DFT results

Crystal, Case, Functional, Remark, Result
"indium gallium oxide (amorphous, 3 In per 1 Ga)", "O atom (bonded to 2 In and 1 Ga; 2.56 Å from the defect) at an O vacancy (charge +2; the missing O was bonded to 3 In and 1 Ga; nearest metals Ga at 2.0 Å, In at 2.3 Å, In at 2.7 Å, In at 2.8 Å and In at 3.1 Å)", HSE06 on r2SCAN geometries, such values missed their lab check; a learned potential made the glass, electric quadrupole coupling constant C_Q of the O-17 nucleus 6.29 MHz
MoCp2Cl2 adsorbed on Mo(110) precovered with 11.4 O per nm², supercell area of 1.75 nm², rev-vdW-DF2, this method missed its lab check on clean surfaces; an adsorbed state may be short-lived; it may split as it lands; the layer has a lower arrangement that the search missed; it binds differently on the clean surface, coverage-induced change in adsorption energy from the clean surface (positive if weaker) 0.57 eV